We ran GGA-PBE on CoZn$_3$ in P4$_2$/mnm and found that its density is 6.787 g/cm³, its mean distance to the nearest neighbour is 2.352 Å, its lattice constant a is 6.093 Å, its lattice constant c is 6.725 Å and its mean distance from the Zn site to its first shell of neighbours is 2.664 Å.
When MgMnBi in F$\bar{4}$3m is calculated with GGA-PBEsol, the density is 7.016 g/cm³, the mean distance to the nearest neighbour is 2.809 Å, the lattice constant a is 6.486 Å and the mean distance from the Mn site to its 8 nearest neighbours is 2.809 Å.
When La2NiAlO6 in C2/m is calculated with GGA-PBE, the density is 6.619 g/cm³, the mean distance to the nearest neighbour is 2.005 Å, the lattice constant a is 9.509 Å, the lattice constant b is 5.369 Å, the lattice constant c is 5.432 Å and the β of the conventional cell is 123.8 °.
When VMoN$_2$ in P$\bar{3}$m1 is calculated with GGA-PBEsol, the density is 7.975 g/cm³, the mean distance to the nearest neighbour is 2.079 Å, the lattice constant a is 2.779 Å, the lattice constant c is 5.444 Å and the mean distance from the V site to its 6 nearest neighbours is 2.053 Å.
When TaWMo3As5 in P3m1 is calculated with GGA-PBEsol, the density is 10.59 g/cm³, the mean distance to the nearest neighbour is 2.546 Å, the lattice constant a is 3.327 Å, the lattice constant c is 16.80 Å and the mean distance from the As site to its 6 nearest neighbours is 2.552 Å.
We ran GGA-PBEsol on Zr$_2$V in P$\bar{6}$m2 and found that its density is 6.714 g/cm³, its mean distance to the nearest neighbour is 2.813 Å, its lattice constant a is 4.742 Å, its lattice constant c is 2.964 Å and its mean distance from the Zr site to its first shell of neighbours is 3.044 Å.
We ran GGA-PBE on Si$_3$Ge$_5$ in P$\bar{4}$3m ((001)-plane biaxial strain: +0.5%) and found that its density is 4.095 g/cm³, its mean distance to the nearest neighbour is 2.446 Å, its shortest distance from Si to its first shell of neighbours is 2.441 Å, its longest distance from Si to its first shell of neighbours is 2.442 Å and its strain normal to the (001) plane is -0.373 %.
When HfZrNb$_2$O$_8$ in Pm is calculated with GGA-PBE, the density is 7.128 g/cm³, the mean distance to the nearest neighbour is 2.085 Å, the lattice constant a is 5.404 Å, the lattice constant b is 3.320 Å, the lattice constant c is 7.912 Å and the β of the conventional cell is 106.7 °.
We ran r2SCAN+D3(BJ) on Hf$_3$ZrSe$_8$ in P$\bar{1}$ and found that its density is 6.911 g/cm³, its mean distance to the nearest neighbour is 2.663 Å, its lattice constant a is 7.519 Å, its lattice constant b is 9.727 Å and its lattice constant c is 9.731 Å.
When BAlP$_2$ in P$\bar{4}$m2 is calculated with GGA-PBE, the density is 2.586 g/cm³, the mean distance to the nearest neighbour is 2.126 Å, the lattice constant a is 3.497 Å, the lattice constant c is 5.238 Å and the mean distance from the B site to its 4 nearest neighbours is 2.060 Å.
When TaTiW$_2$ in P2/m is calculated with GGA-PBEsol, the density is 15.38 g/cm³, the mean distance to the nearest neighbour is 2.734 Å, the lattice constant a is 2.773 Å, the lattice constant b is 4.475 Å, the lattice constant c is 5.263 Å and the β of the conventional cell is 99.67 °.
When BaSrNiAsO$_6$ in F$\bar{4}$3m (uniaxially strained by +2% along [001]) is calculated with GGA-PBEsol, the density is 6.465 g/cm³, the mean distance to the nearest neighbour is 2.066 Å, the shortest distance from Ni to its first shell of neighbours is 1.957 Å, the longest distance from Ni to its first shell of neighbours is 2.039 Å and the mean transverse strain is -0.554 %.